Computed values

formula; symmetry; case; functional; remark; result; lab value
orthorhombic Al₃Ga₂As₅; Imm2; -; PBEsol; doubtful; static k value 13.1; -
trigonal Al₂InP₂As; P3m1; selenium incorporated on the phosphorus sublattice (next to 1 Al and 3 In), 1 in 8; PBE0; -; "computed largest spacing between adjacent energy levels near the Fermi level 1.847 eV; computed gap between the highest occupied and lowest unoccupied levels 0.000 eV"; -
rhombohedral AgAu₄; R3̄m; -; EAM (force field); without LO-TO splitting; highest Γ-point phonon frequency 141 cm^-1; -
monoclinic Co₂ZrHfMg₃Ba₂; Pm; -; PET-OMat-S (machine-learned potential); -; formation energy from the elements 0.12 eV atom⁻¹; -
orthorhombic Al₂In₂P₃As; Amm2; -; MACE-MPA-0 (machine-learned potential); -; volume per atom 24.1 Å³ per atom; -
hexagonal NbHfN₂; P6̄m2; -; PET-OMat-S (machine-learned potential); -; "elastic constant C44 121.4 GPa; Poisson's ratio (Hill) 0.279; polycrystalline longitudinal sound velocity 6.645 km/s; isotropic aggregate V_S 3.680 km/s; Θ_D (elastic) 544.6 K"; -
orthorhombic SnSrS₃; Pnma; indium incorporated on the tin sublattice, 25% In; HSE06; doubtful; "computed largest spacing between adjacent energy levels near the Fermi level 0.960 eV; total spin magnetic moment of the cell 1 μ_B; max. atomic spin moment m_s 0.288 μ_B"; -
rhombohedral Ga₃ScO₆; R3; -; HSE06; -; computed band-gap energy 4.81 eV; -
orthorhombic iron monoboride (FeB); Pnma; (001) surface, 3.9 Å film; LDA; -; "spin polarisation in the vicinity of the Fermi level -22.76 %; max. atomic spin moment m_s 2.075 μ_B"; -
hexagonal lead(II) telluride (PbTe); P6₃/mmc; (010) surface, 7.7 Å film; revTPSS; -; computed band-gap energy 0.73 eV; bulk PbTe (phase not stated): band gap = 0.31 eV (300 K, at L point)
AgAl5; C2/m; -; optB86b-vdW; -; average DOS within approximately ±0.2 eV of the Fermi level 0.357 states/eV per atom; -
monoclinic AlMg; P2/m; -; PBE; -; average DOS within approximately ±0.4 eV of the Fermi level 0.406 states/eV per atom; -
ZrTiSi2O8; Pm; N substituting for O (site 5 of 6), 12.5% N; PBE0; -; "computed gap between the highest occupied and lowest unoccupied levels 3.619 eV; total spin magnetic moment of the cell 1 μ_B; max. atomic spin moment m_s 0.553 μ_B"; -
orthorhombic NbY₃O₇; Cmcm; -; PBE; -; hole effective mass m_h* harmonically averaged over directions 1.768 m_e; -
monoclinic InCuF₄(100); C2/m; 6.9 Å film; PBEsol; -; "average nearest-neighbor distance ⟨d_NN⟩ 2.010 Å; z_max − z_min of the slab's atomic positions 6.137 Å; min. internuclear distance 1.849 Å"; -
spinel CdCr2S4; Fd-3m; -; PET-OMat-S (machine-learned potential); -; formation energy from the elements -0.71 eV atom⁻¹; -
orthorhombic CoMgO₂(100); Pmn2₁; 4.9 Å film; PBE+U; "not the ground state; doubtful: it includes the strain energy of another functional's geometry"; surface energy σ 1.37 J m-2; -
trigonal AlGaN₂; P3m1; manganese incorporated on the aluminum sublattice (site 2 of 2), under +2% of biaxial strain in the (0001) plane, 25% Mn; r2SCAN; -; "total spin magnetic moment of the cell 4 μ_B; max. atomic spin moment m_s 3.333 μ_B"; -
SnPbZrTiO6; Pmm2; -; LDA; doubtful; conduction-band effective mass 0.49 m_e; -
InAl4As4Sb; Imm2; Ga substituting for Al (site 2 of 4), 1 in 12; PBE; doubtful: it includes the strain energy of another functional's geometry; ΔE_sub 0.18 eV; -
tetragonal ZrSi₅N₈; I4̄; vanadium incorporated on the silicon sublattice (site 1 of 2), 1 in 10; PBE; -; max. atomic spin moment m_s 0.870 μ_B; -
hexagonal tungsten mononitride(112̄0); P6̄m2; 7.2 Å film; PBE; -; average DOS within approximately ±0.2 eV of the Fermi level 0.640 states/eV per atom; -
rhombohedral GaIn₃O₆; R32; -; MACE-MPA-0 (machine-learned potential); -; formation energy from the elements -1.77 eV atom⁻¹; -
monoclinic VGaC₂; Cm; neutral carbon-site vacancy (site 8 of 10), 40-atom cell, from the pure elements; PBEsol; -; formation enthalpy -0.09 eV; -